GeTe2 (germanium ditelluride) (space group P-3m1)
functional: r2SCAN
mass density: 6.576 g/cc
average distance from each atom to its closest neighbor: 2.907 Å
a-axis lattice constant: 4.162 Å
avg. NN distance at the Ge site (6 neighbors): 2.907 Å

YBa2O4 (space group I4/mmm)
functional: PBEsol
remark: without LO-TO splitting
highest optical phonon frequency at Γ: 536 cm-1

HfSSe (space group P3m1), at 1 GPa
functional: LDA
computed band-gap energy: 0.00 eV

CsNO2 (cesium nitrite) (space group C2)
functional: SevenNet-0+D3(BJ) (machine-learned potential)
remark: without LO-TO splitting
highest optical phonon frequency at Γ: 1288 cm-1

Zn4CdS3Te2 (space group R3m)
functional: PBEsol
cell volume per atom: 23.7 Å3/atom

BeZn3Te3S (space group Cm)
functional: PBEsol
cell volume per atom: 23.9 Å3/atom

TiMg2GeO6 (space group C2/m)
functional: SCAN+rVV10
remark: doubtful
conduction-band effective mass: 1.26 m0

Zn2YBaGe2 (space group P-3m1)
functional: PBEsol
cell volume per atom: 22.9 Å3/atom

orthorhombic IrV, -1% uniaxial strain along [100]
functional: SG4
⟨vF⟩: 2.672 10⁵ m/s
E_strained − E_unstrained: 1.160 meV/atom
uniaxial tensile stress (negative in compression): -2.976 GPa

SnZrNbWS8 (space group P-1)
functional: r2SCAN+D3(BJ)
enthalpy of formation: -1.04 eV atom⁻¹

GaAlSc6Si4 (space group C2/m)
functional: r2SCAN+D3(BJ)-ATM
average DOS within approximately ±0.4 eV of the Fermi level: 0.502 states/eV per atom
mixing enthalpy with respect to Immm Sc3AlSi2 and Immm Sc3GaSi2: 0.158 meV/atom

AlW (space group P4/nmm)
functional: r2SCAN
a-axis lattice constant: 3.246 Å
lattice constant c: 5.827 Å
mass density: 11.41 g/cc
average distance from each atom to its closest neighbor: 2.692 Å